DFT results

r2SCAN predicts that TaN in P-62m (ε-phase structure, in shear on (01-10) along [0001], other stresses relaxed) (remark: not checked against measurements; in r2SCAN an instability sets in before the peak) has a γ_eng at τ_peak of 24.5 %.
PBEsol predicts that orthorhombic Al3Ni in Pnma, orthorhombic (Fe3C-type structure (c < a < b), (110)[001] shear, other stress components relaxed) (remark: not checked against measurements) has a γ_eng at τ_peak of 14 %.